{"formula": "LaAu₁₀Bi", "sg": "Pmmm", "xc": "DFT-r2SCAN", "N(EF) [per eV per atom]": 0.36}
{"formula": "Ba₂Pd₃Zn", "sg": "Pmm2", "xc": "DFT-r2SCAN", "N(EF) [per eV per atom]": 0.40}
{"formula": "TaVW₆", "sg": "P4/mmm", "xc": "DFT-r2SCAN", "N(EF) [per eV per atom]": 0.37}
{"formula": "AgMn₂Se₄", "sg": "P2/m", "xc": "DFT-r2SCAN", "N(EF) [per eV per atom]": 0.31}
{"formula": "Y2CoCuGe4", "sg": "Amm2", "xc": "DFT-r2SCAN", "N(EF) [per eV per atom]": 0.35}
{"formula": "TiCoSi", "sg": "P-62m", "xc": "DFT-r2SCAN", "N(EF) [per eV per atom]": 0.28}
{"formula": "TaNi₂Zn", "sg": "Fm-3m", "xc": "DFT-r2SCAN", "N(EF) [per eV per atom]": 0.81}
{"formula": "Sr3Au3Ga", "sg": "C2/m", "xc": "DFT-r2SCAN", "N(EF) [per eV per atom]": 0.60}
{"formula": "Sr₃Mn₂RuO₉", "sg": "P-3m1", "xc": "r2SCAN+U", "N(EF) [per eV per atom]": 0.095}
{"formula": "CoNi₁₄Al", "sg": "Amm2", "xc": "DFT-r2SCAN", "N(EF) [per eV per atom]": 1.09}
{"formula": "IrCuZn₂", "sg": "Cmmm", "xc": "DFT-r2SCAN", "N(EF) [per eV per atom]": 0.24}
{"formula": "CaAg4Ga2", "sg": "R-3m", "xc": "DFT-r2SCAN", "N(EF) [per eV per atom]": 0.34}
{"formula": "Ce₂CuS₄", "sg": "P2₁/m", "xc": "DFT-r2SCAN", "N(EF) [per eV per atom]": 0.49}
{"formula": "BiMgAuTe3", "sg": "P21/m", "xc": "r2SCAN+rVV10", "N(EF) [per eV per atom]": 0.26}
{"formula": "SrNi₆P₂", "sg": "Cmmm", "xc": "DFT-r2SCAN", "N(EF) [per eV per atom]": 0.65}
{"formula": "AgCuSn₂Se₄", "sg": "Fmm2", "xc": "r2SCAN+rVV10", "N(EF) [per eV per atom]": 0.19}